{"formula": "RuVF6", "sg": "R-3", "xc": "r2SCAN", "near-Fermi-level density of states (DOS, window half-width ≈ 0.2 eV) [states/eV per atom]": 0.259, "degree of spin polarisation around EF [%]": 100, "largest on-site spin moment [μB]": 1.611}
{"formula": "SnZn2Mg2GeO8", "sg": "C2/m", "xc": "PBEsol", "V/N [Å3/atom]": 10.9}